DFT results

* ZnInGaO4 (IGZO) in R3m, Mg_{Zn} defect, ordered cell, neutral defect: HSE06 (partly with r²SCAN force constants) + T-matrix (remark: not checked against measurements; the real, disordered material conducts heat much less well) lowest resonance frequency in phonon scattering from the phase shifts, including broad resonances 4.9 THz
* 4H-carborundum, Ga_{C} defect, 4H, C(h) site, q = -1: HSE06 (partly with r²SCAN force constants) + T-matrix (remark: not checked against measurements; the defect's scattering is probably a little low; a charged defect's resonance can depend on the cell's size) lowest resonance frequency in phonon scattering from the phase shifts, including broad resonances 5.0 THz
* zinc-blende GaAs in F-43m, interstitial Fe, charge +1, 3 unpaired electrons: r²SCAN + T-matrix (remark: not checked against measurements; the defect's scattering is probably a little low; a charged defect's resonance can depend on the cell's size; leaves out scattering by the defect's spin or reorientation) lowest resonance frequency in phonon scattering from the phase shifts, including broad resonances 1.5 THz
* β-Si3N4 in P63/m, interstitial Fe, neutral, 2 unpaired electrons: r²SCAN + T-matrix (remark: not checked against measurements; leaves out scattering by the defect's spin or reorientation; this method makes the pure crystal's conductivity far too high; rough, as an atom is too loosely held to be harmonic) lowest resonance frequency in phonon scattering from the phase shifts, including broad resonances 1.8 THz